Computed values

When Sc3Se3S [C2/m] is calculated with r2SCAN+rVV10, the D_calc is 4.40 g/cm^3, the energy above the lowest-energy combination of other phases is 1 meV atom⁻¹, the cohesion energy is 5.45 eV per atom and the density of states at the Fermi level is 0.30 per eV per atom.
When CuCo2FeO5 [Cmcm] is calculated with r2SCAN+U, the D_calc is 5.33 g/cm^3 and the energy above the lowest-energy combination of other phases is 230 meV atom⁻¹.
When Ni2Sb2Se5 [Cm] is calculated with r2SCAN+rVV10, the D_calc is 6.30 g/cm^3, the energy above the lowest-energy combination of other phases is 49 meV atom⁻¹ and the cohesion energy is 3.50 eV per atom.
We ran r2SCAN+rVV10 on BiP2O6F [P2_1/c] and found that its D_calc is 4.97 g/cm^3, its energy above the lowest-energy combination of other phases is 14 meV atom⁻¹ and its cohesion energy is 5.02 eV per atom.
We ran r2SCAN meta-GGA on Al3Zr5C2 [Pmma] and found that its D_calc is 5.39 g/cm^3, its energy above the lowest-energy combination of other phases is 34 meV atom⁻¹, its cohesion energy is 6.15 eV per atom and its density of states at the Fermi level is 0.33 per eV per atom.
We ran r2SCAN meta-GGA on Ta2Hf3Mg2N8H2 [R-3m] and found that its D_calc is 9.86 g/cm^3 and its cohesion energy is 6.19 eV per atom.
We ran r2SCAN meta-GGA on LaCaO2 [P-3m1] and found that its D_calc is 4.53 g/cm^3 and its cohesion energy is 5.90 eV per atom.
We ran DFT (PBEsol) on Mg3CrTi2N6 [P2/c] and found that its D_calc is 4.47 g/cm^3, its energy above the lowest-energy combination of other phases is 52 meV atom⁻¹ and its density of states at the Fermi level is 0.23 per eV per atom.
We ran r2SCAN meta-GGA on PtCaBaAs2 [P6_3mc] and found that its D_calc is 6.70 g/cm^3, its energy above the lowest-energy combination of other phases is 129 meV atom⁻¹, its cohesion energy is 4.19 eV per atom and its density of states at the Fermi level is 0.54 per eV per atom.
We ran r2SCAN meta-GGA on AgCu2AsS4 [I-42m] and found that its D_calc is 4.68 g/cm^3, its energy above the lowest-energy combination of other phases is 21 meV atom⁻¹ and its cohesion energy is 3.41 eV per atom.
When ZrGe2N4 [P-3m1] is calculated with r2SCAN meta-GGA, the D_calc is 5.66 g/cm^3 and the cohesion energy is 5.27 eV per atom.
When CoMgS2 [P6_3/mmc] is calculated with r2SCAN+rVV10, the D_calc is 3.71 g/cm^3, the energy above the lowest-energy combination of other phases is 255 meV atom⁻¹ and the cohesion energy is 4.08 eV per atom.
When NbSc3C2O2 [P4/mmm] is calculated with r2SCAN meta-GGA, the D_calc is 5.15 g/cm^3, the energy above the lowest-energy combination of other phases is 109 meV atom⁻¹, the cohesion energy is 6.92 eV per atom and the density of states at the Fermi level is 0.33 per eV per atom.
When VRu2B [P21/c] is calculated with r2SCAN meta-GGA, the D_calc is 9.69 g/cm^3, the energy above the lowest-energy combination of other phases is 55 meV atom⁻¹, the cohesion energy is 6.27 eV per atom and the density of states at the Fermi level is 0.54 per eV per atom.
When TcNiO3 [R-3] is calculated with r2SCAN+U, the D_calc is 6.51 g/cm^3 and the energy above the lowest-energy combination of other phases is 28 meV atom⁻¹.
We ran r2SCAN+rVV10 on zinc-blende aluminium nitride and found that its D_calc is 3.27 g/cm^3, its energy above the lowest-energy combination of other phases is 25 meV atom⁻¹ and its cohesion energy is 5.92 eV per atom. Experiment gives AlN (hexagonal, P63mc) a cohesive energy of 5.8 eV per atom (atomization energy from thermochemical data at 298 K). Experiment gives AlN (wurtzite, P63mc) a density of 3.27 g/cm³ (ceramic).